We ran DD-PBE0 on HSE06 geometries on Sc substituting for Si in alpha-quartz silica (charge 0, spin 1/2, about C1 symmetry, nucleus: Si with 4 O at 1.59 to 1.63 Å, 4.18 Å from the atom with the most spin) (remark: HSE06, which gave the structure, may spread the hole too far) and found that its Voronoi spin population of the atom is 0.000 electrons.
We ran r²SCAN on HSE06 geometries on F substituting for C neighboring a Si vacancy in 4H-silicon carbide (4H polytype, charge +1, spin 1, on the hexagonal site of Si and the quasi-cubic site of C, about Cs symmetry, nucleus: Si with 4 C at 1.82 to 1.90 Å, 1.82 Å from the atom with the most spin) and found that its Voronoi spin population of the atom is 0.012 electrons.
We ran DFT-HSE06 on Al on a lattice site neighboring an interstitial Cr atom in Si (silicon) (charge 0, spin 5/2, about C3v symmetry, nucleus: Si with 4 Si at 2.32 to 2.41 Å and 1 Cr at 2.50 Å, 2.5 Å from the atom with the most spin, mean of 3 alike) and found that its Voronoi spin population of the atom is 0.083 electrons, its integrated s spin density inside the atomic PAW sphere is -0.005 electrons, its p-projected spin magnetization within the atom's PAW sphere is 0.013 electrons and its Nd↑ − Nd↓ in the atom's PAW sphere is 0.009 electrons.
We ran DD-PBE0 on HSE06 geometries on La on Hf's site in monoclinic HfO2 (P21/c) (charge +2, spin 3/2, about C1 symmetry, nucleus: Hf with 7 O at 2.05 to 2.18 Å, 7.05 Å from the atom with the most spin) (remark: a lower, rearranged state exists) and found that its Voronoi spin population of the atom is -0.022 electrons.
When N substituting for O neighboring N substituting for O in α-alumina (R-3c, no. 167) (charge -1, spin 1/2, about C1 symmetry, nucleus: Al with 5 O at 1.87 to 2.01 Å and 1 N at 1.98 Å, 1.98 Å from the atom with the most spin) is calculated with DD-PBE0 on HSE06 geometries, the Voronoi spin population of the atom is 0.009 electrons.
We ran r²SCAN on HSE06 geometries on P on Si's site in β-Si3N4 (P63/m) (charge 0, spin 1/2, about C1 symmetry, nucleus: P with 4 N at 1.67 to 1.81 Å, part of the defect and with the most spin) (remark: this charge is never the stable one) and found that its Voronoi spin population of the atom is 0.379 electrons.
We ran r²SCAN on HSE06 geometries on a single vacancy neighboring an interstitial H atom in cubic diamond (carbon) (charge 0, spin 3/2, about C3v symmetry, nucleus: C with 4 C at 1.54 Å, 2.52 Å from the atom with the most spin, mean of 3 alike, the lower in isotropic coupling's size of 2 such) (remark: a state with opposed spins is lower; not HSE06's ground state) and found that its Voronoi spin population of the atom is 0.015 electrons.